{"compound": "aqueous oxidation of the Si-Si bond of Si(SiH3)F2-SiH3 (a cluster model of silicon) by peracetic acid with HF", "system": "stepwise oxidation by 1 molar preassociated etchant with 3 added explicit waters", "method": "ωB97M-V/SMD//B3LYP-D4", "remark": "this method missed its lab check", "gas-phase electronic energy component of the Gibbs free energy of activation at 25 °C [kJ mol⁻¹]": 14.4, "continuum solvation component of the Gibbs free energy barrier at 25 °C [kJ mol⁻¹]": -12.6, "contribution of the zero-point energy change to the free energy of activation at 25 °C [kJ mol⁻¹]": 1.3, "thermal enthalpy contribution to the Gibbs free energy of activation at 25 °C [kJ mol⁻¹]": 0.3, "activation entropy term −TΔS‡ at 25 °C [kJ mol⁻¹]": 54.6}
{"compound": "aqueous cleavage of the Si-O bond of SiH(OH)2-OSiH3 (a cluster model of hydrogen silsesquioxane) by water (helped by H3PO4)", "system": "3 extra explicit H2O, [etchant] = 1 M, associative pathway", "method": "ωB97M-V/SMD//B3LYP-D4", "remark": "this method missed its lab check", "gas-phase electronic energy component of the Gibbs free energy of activation at 25 °C [kJ mol⁻¹]": -14.7, "continuum solvation component of the Gibbs free energy barrier at 25 °C [kJ mol⁻¹]": 26.9, "contribution of the zero-point energy change to the free energy of activation at 25 °C [kJ mol⁻¹]": 10.4, "thermal enthalpy contribution to the Gibbs free energy of activation at 25 °C [kJ mol⁻¹]": -5.1, "activation entropy term −TΔS‡ at 25 °C [kJ mol⁻¹]": 65.7}
{"compound": "breaking of the silicon-silicon bond in Si(SiH₃)₂(OH)-SiH₃ (a molecular model of silicon) by the F⁻ ion in water", "system": "1 further explicit water, etchant at 1 mol/L, associative path", "method": "ωB97M-V/SMD//B3LYP-D4", "remark": "this method missed its lab check; B3LYP-D4 and ωB97M-V disagree, so the saddle may be misplaced; with so few waters the separated reactants lie too high, so the etchant seems too reactive", "gas-phase electronic energy component of the Gibbs free energy of activation at 25 °C [kJ mol⁻¹]": -18.2, "continuum solvation component of the Gibbs free energy barrier at 25 °C [kJ mol⁻¹]": 42.7, "contribution of the zero-point energy change to the free energy of activation at 25 °C [kJ mol⁻¹]": -0.1, "thermal enthalpy contribution to the Gibbs free energy of activation at 25 °C [kJ mol⁻¹]": -2.7, "activation entropy term −TΔS‡ at 25 °C [kJ mol⁻¹]": 8.7}
{"compound": "reaction of HF with Si(OSiH₃)₂(OCH₃)–OSiH₃ (model compound for SiO₂) that cleaves the Si–O linkage in aqueous solution", "system": "3 extra explicit H2O, [etchant] = 1 M, associative pathway", "method": "ωB97M-V/SMD//B3LYP-D4", "remark": "this method missed its lab check", "gas-phase electronic energy component of the Gibbs free energy of activation at 25 °C [kJ mol⁻¹]": 6.3, "continuum solvation component of the Gibbs free energy barrier at 25 °C [kJ mol⁻¹]": -5.9, "contribution of the zero-point energy change to the free energy of activation at 25 °C [kJ mol⁻¹]": 6.8, "thermal enthalpy contribution to the Gibbs free energy of activation at 25 °C [kJ mol⁻¹]": -3.4, "activation entropy term −TΔS‡ at 25 °C [kJ mol⁻¹]": 61.6}
{"compound": "aqueous-phase hydrolysis of the Si-C linkage by H₃O⁺ in the Si(OSiH₃)(OH)₂-CH₃ cluster representing a low-κ organosilicate dielectric", "system": "3 more waters included explicitly, 1 mol dm⁻³ etchant, proceeds dissociatively", "method": "ωB97M-V/SMD//B3LYP-D4", "remark": "this method missed its lab check; probably too high, as the hydronium must stay beside the bond", "gas-phase electronic energy component of the Gibbs free energy of activation at 25 °C [kJ mol⁻¹]": 70.7, "continuum solvation component of the Gibbs free energy barrier at 25 °C [kJ mol⁻¹]": 47.5, "contribution of the zero-point energy change to the free energy of activation at 25 °C [kJ mol⁻¹]": 2.1, "thermal enthalpy contribution to the Gibbs free energy of activation at 25 °C [kJ mol⁻¹]": -4.2, "activation entropy term −TΔS‡ at 25 °C [kJ mol⁻¹]": 61.3}
{"compound": "aqueous-phase silicon–oxygen bond cleavage by HF₂⁻ in hydrogen silsesquioxane modeled as the SiH₂(OH)–OSiH₃ cluster", "system": "3 extra explicit H2O, [etchant] = 1 M, associative pathway", "method": "ωB97M-V/SMD//B3LYP-D4", "remark": "this method missed its lab check", "gas-phase electronic energy component of the Gibbs free energy of activation at 25 °C [kJ mol⁻¹]": -61.7, "continuum solvation component of the Gibbs free energy barrier at 25 °C [kJ mol⁻¹]": 40.6, "contribution of the zero-point energy change to the free energy of activation at 25 °C [kJ mol⁻¹]": 10.5, "thermal enthalpy contribution to the Gibbs free energy of activation at 25 °C [kJ mol⁻¹]": -0.5, "activation entropy term −TΔS‡ at 25 °C [kJ mol⁻¹]": 52.4}
{"compound": "aqueous reaction of H₃PO₄ with Si(OH)₃–NH₂ (a molecular model of silicon nitride) to cleave the Si–N linkage", "system": "2 extra explicit H2O, [etchant] = 1 M, associative pathway", "method": "ωB97M-V/SMD//B3LYP-D4", "remark": "this method missed its lab check; ωB97M-V's Si-N barriers are far below those from measured etch rates", "gas-phase electronic energy component of the Gibbs free energy of activation at 25 °C [kJ mol⁻¹]": 62.7, "continuum solvation component of the Gibbs free energy barrier at 25 °C [kJ mol⁻¹]": -22.7, "contribution of the zero-point energy change to the free energy of activation at 25 °C [kJ mol⁻¹]": -9.6, "thermal enthalpy contribution to the Gibbs free energy of activation at 25 °C [kJ mol⁻¹]": 0.9, "activation entropy term −TΔS‡ at 25 °C [kJ mol⁻¹]": -2.1}
{"compound": "the aqueous cleavage of the Ge-O bond of Ge(GeH3)3-OH (a cluster model of germanium) by F⁻", "system": "3 further explicit waters, etchant at 1 mol/L, associative path", "method": "ωB97M-V/SMD//B3LYP-D4", "remark": "this method missed its lab check", "gas-phase electronic energy component of the Gibbs free energy of activation at 25 °C [kJ mol⁻¹]": -61.0, "continuum solvation component of the Gibbs free energy barrier at 25 °C [kJ mol⁻¹]": 77.9, "contribution of the zero-point energy change to the free energy of activation at 25 °C [kJ mol⁻¹]": -1.9, "thermal enthalpy contribution to the Gibbs free energy of activation at 25 °C [kJ mol⁻¹]": -2.5, "activation entropy term −TΔS‡ at 25 °C [kJ mol⁻¹]": 62.5}
{"compound": "neutral hydrolysis of the Ge–H bond of SiGe in aqueous media (cluster model: Ge(GeH₃)₂(SiH₃)–H)", "system": "direct reaction in pure water with 3 more waters included explicitly, no intermediate adduct", "method": "ωB97M-V/SMD//B3LYP-D4", "remark": "this method missed its lab check; ωB97M-V's barriers for Ge and SiGe are far above those from measured etch rates", "gas-phase electronic energy component of the Gibbs free energy of activation at 25 °C [kJ mol⁻¹]": 191.9, "continuum solvation component of the Gibbs free energy barrier at 25 °C [kJ mol⁻¹]": -38.3, "contribution of the zero-point energy change to the free energy of activation at 25 °C [kJ mol⁻¹]": -7.7, "thermal enthalpy contribution to the Gibbs free energy of activation at 25 °C [kJ mol⁻¹]": -2.7, "activation entropy term −TΔS‡ at 25 °C [kJ mol⁻¹]": 52.1}
{"compound": "the aqueous cleavage of the Si-N bond of Si(NH2)3-N(SiH3)2 (a cluster model of silicon nitride) by HF with H3PO4", "system": "3 further explicit waters, etchant at 1 mol/L, its parts already together, associative path", "method": "ωB97M-V/SMD//B3LYP-D4", "remark": "this method missed its lab check; probably overstates the barrier, as another protonated group would leave first; ωB97M-V's Si-N barriers are far below those from measured etch rates", "gas-phase electronic energy component of the Gibbs free energy of activation at 25 °C [kJ mol⁻¹]": 135.0, "continuum solvation component of the Gibbs free energy barrier at 25 °C [kJ mol⁻¹]": -4.8, "contribution of the zero-point energy change to the free energy of activation at 25 °C [kJ mol⁻¹]": -7.9, "thermal enthalpy contribution to the Gibbs free energy of activation at 25 °C [kJ mol⁻¹]": 0.5, "activation entropy term −TΔS‡ at 25 °C [kJ mol⁻¹]": -1.5}
{"compound": "Zr-N cleavage by aqueous HF₂⁻ etchant on surface-oxidized Zr nitride (surface cluster model Zr(OH)₃-NH₂)", "system": "3 added explicit waters, c(etchant) = 1 mol/L, via initial addition of the new group to the metal", "method": "ωB97M-V/SMD//B3LYP-D4", "remark": "this method missed its lab check; the metal has fewer neighbors than in many solids, so may react far more easily than its film; the metal may hold too few waters; ωB97M-V's barriers on metals are below measured ones", "gas-phase electronic energy component of the Gibbs free energy of activation at 25 °C [kJ mol⁻¹]": 22.3, "continuum solvation component of the Gibbs free energy barrier at 25 °C [kJ mol⁻¹]": 22.9, "contribution of the zero-point energy change to the free energy of activation at 25 °C [kJ mol⁻¹]": -1.4, "thermal enthalpy contribution to the Gibbs free energy of activation at 25 °C [kJ mol⁻¹]": -0.6, "activation entropy term −TΔS‡ at 25 °C [kJ mol⁻¹]": 1.2}
{"compound": "the aqueous cleavage of the Si-Si bond of Si(OH)3-SiH3 (a cluster model of silicon) by HF2⁻", "system": "6 further explicit waters, etchant at 1 mol/L, associative path", "method": "ωB97M-V/SMD//B3LYP-D4", "remark": "this method missed its lab check", "gas-phase electronic energy component of the Gibbs free energy of activation at 25 °C [kJ mol⁻¹]": -41.8, "continuum solvation component of the Gibbs free energy barrier at 25 °C [kJ mol⁻¹]": 49.1, "contribution of the zero-point energy change to the free energy of activation at 25 °C [kJ mol⁻¹]": 3.3, "thermal enthalpy contribution to the Gibbs free energy of activation at 25 °C [kJ mol⁻¹]": -0.5, "activation entropy term −TΔS‡ at 25 °C [kJ mol⁻¹]": 53.3}
{"compound": "aqueous cleavage of the Si-Si bond of SiH3-SiH3 (a cluster model of silicon) by HF with HCl", "system": "adduct-free direct pathway, 1 M etchant as a preformed complex, 3 added explicit waters", "method": "ωB97M-V/SMD//B3LYP-D4", "remark": "this method missed its lab check", "gas-phase electronic energy component of the Gibbs free energy of activation at 25 °C [kJ mol⁻¹]": 71.9, "continuum solvation component of the Gibbs free energy barrier at 25 °C [kJ mol⁻¹]": 1.8, "contribution of the zero-point energy change to the free energy of activation at 25 °C [kJ mol⁻¹]": 0.7, "thermal enthalpy contribution to the Gibbs free energy of activation at 25 °C [kJ mol⁻¹]": 5.3, "activation entropy term −TΔS‡ at 25 °C [kJ mol⁻¹]": 34.8}
{"compound": "hydrolysis of the B–F bond in [B(OH)₃–F]⁻ by H2O in aqueous solution", "system": "3 further explicit waters, in pure water, dissociative path", "method": "ωB97M-V/SMD//B3LYP-D4", "remark": "this method missed its lab check", "gas-phase electronic energy component of the Gibbs free energy of activation at 25 °C [kJ mol⁻¹]": -93.3, "continuum solvation component of the Gibbs free energy barrier at 25 °C [kJ mol⁻¹]": 81.5, "contribution of the zero-point energy change to the free energy of activation at 25 °C [kJ mol⁻¹]": 10.0, "thermal enthalpy contribution to the Gibbs free energy of activation at 25 °C [kJ mol⁻¹]": -2.4, "activation entropy term −TΔS‡ at 25 °C [kJ mol⁻¹]": 45.6}
{"compound": "Si–O bond scission by F⁻(aq) in the SiF₃–OB(OH)₂ cluster model of borosilicate glass", "system": "3 extra explicit H2O, [etchant] = 1 M, associative pathway", "method": "ωB97M-V/SMD//B3LYP-D4", "remark": "this method missed its lab check", "gas-phase electronic energy component of the Gibbs free energy of activation at 25 °C [kJ mol⁻¹]": 133.8, "continuum solvation component of the Gibbs free energy barrier at 25 °C [kJ mol⁻¹]": -99.2, "contribution of the zero-point energy change to the free energy of activation at 25 °C [kJ mol⁻¹]": -6.9, "thermal enthalpy contribution to the Gibbs free energy of activation at 25 °C [kJ mol⁻¹]": -8.4, "activation entropy term −TΔS‡ at 25 °C [kJ mol⁻¹]": 18.6}
{"compound": "aqueous cleavage of the Si-O bond of Si(OH)3-OCH3 (a cluster model of deposited SiO2) by acid hydrolysis with H3O⁺", "system": "3 extra explicit H2O, [etchant] = 1 M, associative pathway", "method": "ωB97M-V/SMD//B3LYP-D4", "remark": "this method missed its lab check; probably too high, as the hydronium must stay beside the bond", "gas-phase electronic energy component of the Gibbs free energy of activation at 25 °C [kJ mol⁻¹]": -45.3, "continuum solvation component of the Gibbs free energy barrier at 25 °C [kJ mol⁻¹]": 42.3, "contribution of the zero-point energy change to the free energy of activation at 25 °C [kJ mol⁻¹]": 10.6, "thermal enthalpy contribution to the Gibbs free energy of activation at 25 °C [kJ mol⁻¹]": -6.1, "activation entropy term −TΔS‡ at 25 °C [kJ mol⁻¹]": 65.6}